Calculated properties

monoclinic HfO2 (P21/c), Hf-site In (In(Hf)), charge +1, spin 1, about C1 symmetry, nucleus: O with 2 Hf at 2.07 to 2.10 Å, 1 O at 2.32 Å and 1 In at 2.50 Å, 2.98 Å from the atom with the most spin by r²SCAN on HSE06 geometries (remark: a lower, rearranged state exists) -> ¹⁷O quadrupolar coupling constant C_Q -9.95 MHz, site spin magnetisation (Voronoi-cell integration) 0.562 electrons
α-quartz SiO2, As-B pair (As(Si)–B(Si)), charge -1, spin 1/2, about C1 symmetry, nucleus: O with 1 B at 1.49 Å and 1 As at 1.77 Å, 1.77 Å from the atom with the most spin by r²SCAN on HSE06 geometries (remark: this charge is never the stable one) -> ¹⁷O quadrupolar coupling constant C_Q -7.29 MHz, site spin magnetisation (Voronoi-cell integration) 0.278 electrons